At the r2SCAN+rVV10 level, Na₂La₂PaSe₆ (space group C2/m, #12) shows an electron effective mass at 18° from the normal to the bc plane of 2.1 m0, an electron effective mass along b of 2.8 m0 and an effective electron mass at 18° to the c direction of 3.2 m0.

According to r²SCAN, AgSbOS (space group Pbcm, #57) has a conduction-band effective mass along c of 0.37 m0, an electron effective mass along a of 0.85 m0 and an electron effective mass along b of 1.3 m0.

According to r²SCAN, BaZnOS (space group Pca21) has an electron effective mass along b of 0.23 m0, a conduction-band effective mass along c of 0.35 m0 and an electron effective mass along a of 0.40 m0.

According to r2SCAN+rVV10, Na₂PdTe₂ (space group Cmc2₁, #36) has an electron effective mass along a of 0.21 m0, a conduction-band effective mass along c of 1.1 m0 and an electron effective mass along b of 3.5 m0.

According to r2SCAN+rVV10, K₂TlBiCl₆ (space group R3, #146) has an in-plane (ab) electron effective mass of 1.7 m0 and a conduction-band effective mass along c of 1.2 m0.

At the r2SCAN+U+rVV10 level, CrF₄ (space group C2/c, #15) shows an electron effective mass along b of 25 m0 and an electron effective mass along a of 29 m0.

At the r2SCAN+rVV10 level, Cs₂LaBiSe₄ (space group P2/m, #10) shows an electron effective mass along b of 0.18 m0, an electron mass 19° off the [101] direction of 0.60 m0 and an electron mass 11° off the [101̄] direction of 1.5 m0.

At the r²SCAN level, Hf₂N₂S (space group Immm, #71) shows an electron effective mass along b of 0.33 m0, an electron effective mass along a of 0.45 m0 and a conduction-band effective mass along c of 16 m0.

At the r²SCAN level, CuBeGaSe3 (space group Cm) shows an electron effective mass along b of 0.15 m0, a conduction-band effective mass at 30° from the a axis of 0.18 m0 and an electron m* at 30° relative to the a–b plane normal of 0.23 m0.

According to r2SCAN+rVV10, Ba₂HoInS₅ (space group Cmc2₁, #36) has an electron effective mass along a of 0.22 m0, a conduction-band effective mass along c of 0.39 m0 and an electron effective mass along b of 0.66 m0.

According to r²SCAN, FrHS2O7 (space group P-1) has an electron mass 16° off the [11̄1] direction of 0.48 m0, an electron mass 18° off the [101̄] direction of 0.56 m0 and an electron mass 15° off the [111] direction of 0.59 m0.

At the r2SCAN+rVV10 level, Al₃AsSe₃ (space group Cm, #8) shows an electron effective mass along b of 0.29 m0, an effective electron mass at 6° to the c direction of 0.36 m0 and an electron effective mass at 6° from the normal to the bc plane of 0.57 m0.

According to r2SCAN+rVV10, Ba₂SrBi₂ (space group Cmc2₁, #36) has an electron effective mass along a of 0.20 m0, a conduction-band effective mass along c of 0.58 m0 and an electron effective mass along b of 0.71 m0.

At the r2SCAN+rVV10 level, AgAsS2 (space group P21/c) shows an effective electron mass at 16° to the c direction of 0.20 m0, an electron effective mass along b of 0.47 m0 and an electron effective mass at 16° from the normal to the bc plane of 0.57 m0.

According to r2SCAN+rVV10, CsLi₂Cd₂Cl₇ (space group I4/mmm, #139) has an in-plane (ab) electron effective mass of 0.37 m0 and a conduction-band effective mass along c of 2.0 m0.

At the r2SCAN+rVV10 level, CsSb₂ (space group C2/m, #12) shows an electron effective mass along a of 0.12 m0, an electron effective mass along b of 0.18 m0 and a conduction-band effective mass normal to the (001) plane of 7.7 m0.